Calculated properties

- decomposition of adsorbed RuH(PF3) to adsorbed RuH and adsorbed PF3 on Al/Ru-terminated RuAl(110): harmonic transition-state theory on optB88-vdW//rev-vdW-DF2 (remark: the same calculation in rev-vdW-DF2 missed its lab check on barriers; the saddle has no imaginary mode on a rigid slab) log10 of the backward rate constant in site⁻¹ s⁻¹ at 300 °C and unit coverages 12.0
- MoO(OH)I2* dissociation to MoO2I2* + H* at the (111) surface of molybdenum: harmonic transition-state theory on optB88-vdW//rev-vdW-DF2 (remark: the same calculation in rev-vdW-DF2 missed its lab check on barriers; a bond is so stretched that an adsorbate may be little more than its pieces) log10 of the backward rate constant in site⁻¹ s⁻¹ at 300 °C and unit coverages -3.9
- reaction H2* → 2 H* on Cl-precovered (7.7 nm⁻²), Al/Co-terminated CoAl(110), 0.91 nm² cell: harmonic transition-state theory on optB88-vdW//rev-vdW-DF2 (remark: the same calculation in rev-vdW-DF2 missed its lab check on clean surfaces' barriers; the program warned about an electronic state) log10 of the backward rate constant in site⁻¹ s⁻¹ at 300 °C and unit coverages -4.4, log10 of the probability of reaction per impinging gas molecule at 300 °C, provided the layer does not block it -12.3
- HCOOH* + O* → HCOO* + OH* on Ru(10-15) (8.9 O/nm² precoverage), 1.35 nm² cell: harmonic transition-state theory on r²SCAN+rVV10//rev-vdW-DF2 (remark: the same calculation in rev-vdW-DF2 missed its lab check on clean surfaces' barriers; the layer rearranges into a higher form than its reference, and a lower one may exist; the search may have missed a lower arrangement of the layer) log10 of the backward rate constant in site⁻¹ s⁻¹ at 300 °C and unit coverages 5.4
- SiH3Cl* → SiH3* + Cl* on Br-precovered, Si-terminated TaSi2(10-12) (7.9 Br/nm²), 1.53 nm² cell: harmonic transition-state theory on optB88-vdW//rev-vdW-DF2 (remark: the same calculation in rev-vdW-DF2 missed its lab check on clean surfaces' barriers; the surface itself rearranges; the layer rearranges into a lower form than its reference; an adsorbed state may be short-lived; the layer has a lower arrangement that the search missed; the layer rearranges into a higher form than its reference, and a lower one may exist; may include a further rebuilding of the surface) log10 of the backward rate constant in site⁻¹ s⁻¹ at 300 °C and unit coverages 4.4
- CH2N* dissociating to CH2* + N* on Al/Cu-terminated η2-CuAl(001) (b < c < a): harmonic transition-state theory on r²SCAN+rVV10//rev-vdW-DF2 (remark: the same calculation in rev-vdW-DF2 missed its lab check on barriers; a structure isn't fully relaxed; a lower minimum than the products' lies just after the saddle) log10 of the backward rate constant in site⁻¹ s⁻¹ at 300 °C and unit coverages -1.4
- SiH4* → SiH3* + H* on Co/Si-terminated CoSi(100) with 3.4 preadsorbed CO per nm², 1.17 nm² cell: harmonic transition-state theory on optB88-vdW//rev-vdW-DF2 (remark: the same calculation in rev-vdW-DF2 missed its lab check on clean surfaces' barriers) log10 of the backward rate constant in site⁻¹ s⁻¹ at 300 °C and unit coverages 9.8, log10 of the probability of reaction per impinging gas molecule at 300 °C, provided the layer does not block it 0.0
- SiH3CH3* → SiH2CH3* + H* on CsCl-type RuSi(110), Ru/Si termination, 6.2 CO per nm² precoverage, 0.97 nm² cell: harmonic transition-state theory on optB88-vdW//rev-vdW-DF2 (remark: the same calculation in rev-vdW-DF2 missed its lab check on clean surfaces' barriers) log10 of the backward rate constant in site⁻¹ s⁻¹ at 300 °C and unit coverages 4.7, log10 of the probability of reaction per impinging gas molecule at 300 °C, provided the layer does not block it -1.4